HSE06 ΔSCF on r2SCAN+rVV10 geometries run on (0001)-oriented β-Si3N4 with surface concentrations of 6.0 × 10¹⁴ NH2/cm² and 6.0 × 10¹⁴ NH/cm², B atom (in BCl2; bonded to 2 Cl, and to N of the surface) of the adsorbed product of the step N-H* + BCl3 → N-BCl2* + HCl, adsorbed at an areal density of 0.67/nm² (remark: not checked against measurements; the product may have lower forms; less sure, as electrons probably drifted into a level that the hole pulls down) finished: B 1s XPS peak shift in binding energy, referenced to B with 3 bonded Cl neighbours in BCl3 vapour = -3.78 eV
ωB97X-D3(BJ) run on gas-phase reaction Si(CH3)3(NHSi(CH3)3) + Si(CH3)(OSiH3)3 → Si(CH3)4 + Si(CH3)3(NHSi(OSiH3)3), second reactant: a molecular model of a methyl; surface modeled: a low-k organosilicate finished: reaction entropy change ΔS at 298 K and a pressure of 1 bar = -16.6 J/(mol K), ΔZPE of reaction = -0.2 kJ/mol
r²SCAN run on B replacing Si at the (211) twin in C11b-structured WSi2, X_Si substitutional at the GB, distance to GB plane 3.4 Å, one X atom per 0.85 nm² (remark: not checked against measurements) finished: E_seg relative to a substitutional site in bulk WSi2 (negative if bound) = -0.12 eV
LAK on r2SCAN geometries run on SiGe (F-43m) with Sb on 6.25% of the Si sites (1.5×10²¹ cm⁻³), ordered alloy, periodic array of neutral dopants, at the undoped r2SCAN lattice, no spin-orbit coupling (remark: not checked against measurements) finished: Fermi level position above the conduction band edge of the undoped host in the rigid-band approximation (RBA) at the same electron count = 0.348 eV, electronic density of states at E_F from the undoped band structure, rigidly filled with the same number of conduction electrons = 7e+21 per eV per cm³
ωB97M-V//ωB97X-D3(BJ) run on gas-phase ion-pair formation e⁻ + (SiMe2OMe)2O → (CH3)2SiOSi(CH3)2OCH3⁺ (rearranged) + OCH3⁻ + e⁻, parent molecule: 1,3-dimethoxytetramethyldisiloxane (remark: not checked against measurements) finished: reaction threshold energy from thermochemistry at 0 K = 8.44 eV
r2SCAN-D4//ωB97X-D3(BJ) run on electron ionization of gaseous Ge(SiH3)2 with neutral loss of Ge(SiH3) to leave SiH3⁺ and 2 free electrons (remark: not checked against measurements) finished: reaction threshold energy from thermochemistry at 0 K = 10.71 eV
r²SCAN run on tantalum nitride Ta2N (P-31m), W diffusion by exchange with a vacancy, Ta-site species + V_Ta pair, chemical-potential range cut off by elemental precipitation or spontaneous vacancies, stability against other compounds not imposed (remark: this method missed its lab check; diffusion in real samples may be far faster) finished: E_a for diffusion, equilibrium c_v, Ta-rich = 6.03 eV, E_a for diffusion, equilibrium c_v, N-rich = 4.49 eV
PBEsol ΔSCF on r2SCAN geometries run on α-Al2O3 (R-3c), Al self-interstitial (Al(i)), charge +3, atom: O with 5 Al at 1.85 to 2.15 Å, 1.9 Å from the defect (remark: such values missed their lab check) finished: O 1s core-level shift relative to the perfect crystal = 1.90 eV
r²SCAN run on 3C-SiC, Mg-for-Si substitution (MgSi), lowest-energy configuration for each charge state (remark: not checked against measurements) finished: lowest eigenvalue of the elastic dipole tensor in charge state 0 (positive for lattice expansion) = 8.2 eV, intermediate eigenvalue of the elastic dipole tensor in charge state 0 (positive for lattice expansion) = 8.8 eV, P_1 in the 0 charge state (elastic dipole principal values ordered P_1 ≥ P_2 ≥ P_3, positive for dilatation of the crystal) = 14.4 eV
harmonic transition-state theory on r2SCAN+rVV10//rev-vdW-DF2 run on Ir(PF3)3* → Ir(PF3)2* + PF3* on Ir(111) (remark: the same calculation in rev-vdW-DF2 missed its lab check on barriers; no saddle, as the path falls straight to the products) finished: log10 k_fwd (s⁻¹) at 200 °C = 11.5, log10 k_fwd (s⁻¹) at 300 °C = 11.6, log10 k_fwd (s⁻¹) at 400 °C = 11.7, base-10 logarithm of the per-site reverse rate constant in s⁻¹ at 300 °C and unit coverages = 8.2
HSE06-D3(BJ)//r2SCAN+rVV10 run on clean Si(001)-2×1, with its top layer of Ge, reaction Bi (adatom) + Ge (top layer) → Bi (top layer) + Ge (adatom) (an adatom's exchange into the top layer), 2.36 nm² cell (remark: not checked against measurements) finished: activation energy E_a = 0.84 eV, reverse barrier = 1.07 eV
dielectric-dependent range-separated hybrid r2SCAN run on F adatom (on Se face) on free-standing Janus 2H-MoSSe monolayer (remark: such values missed their lab check) finished: ε(+/0) − E_v = 0.51 eV, E_c − ε(+/0) = 2.09 eV, vacuum-aligned ε(+1/0) = -5.83 eV, ε(0/-) − E_v = 1.10 eV, E_c − ε(0/-) = 1.49 eV, vacuum-aligned ε(0/-1) = -5.23 eV
r²SCAN run on sigma-9 (221)[1-10] symmetric tilt grain boundary in bcc Mo containing Zn, replacing the most tightly squeezed molybdenum atom, one solute atom for every 0.89 nm² (remark: this method missed its lab check) finished: energy of the segregated solute minus that of the solute on a substitutional site in bulk Mo = -1.03 eV
ωB97M-V//r2SCAN+rVV10 with a CCSD(T) cluster correction run on amorphous SiO2 with 4.1 OH per nm², reaction OH* + MeSH → SMe* + H2O (MeSH = methanethiol), 1.45 nm² cell (remark: r2SCAN+rVV10 missed its lab check on barriers; one patch of a glass that a learned potential made; the reference surface relaxed to a lower form; the slab has a lower form) finished: saddle-point energy relative to the isolated reactants = 1.44 eV
HSE06 on r2SCAN geometries run on amorphous multicomponent oxide with In, Ga and Zn cations in a mole ratio of 1:1:4, O atom (bonded to 2 In and 2 Zn; 2.98 Å from the defect) at interstitial H (charge +1; as a hydroxyl; nearest metals Zn at 2.3 Å, Ga at 2.5 Å, Zn at 2.5 Å, In at 2.6 Å and Zn at 2.9 Å) (remark: such values missed their lab check; a learned potential made the glass; includes a lasting rearrangement of the glass; the sign means little, as η is near 1) finished: ¹⁷O C_Q = -3.46 MHz
r²SCAN run on InGaZnO4 in the amorphous phase, Zn atom (bonded to 4 O; to 5 O without the defect; 2.77 Å from the defect) at an O vacancy holding two H (charge +2; as one H on metal and a hydroxyl; the missing O was bonded to 3 In and 1 Ga; nearest metals In at 2.1 Å, In at 2.2 Å, Ga at 2.3 Å, In at 2.4 Å and Ga at 3.4 Å) (remark: such values missed their lab check; a learned potential made the glass) finished: ⁶⁷Zn quadrupole coupling constant (C_Q) = -17.8 MHz, quadrupolar asymmetry = 0.89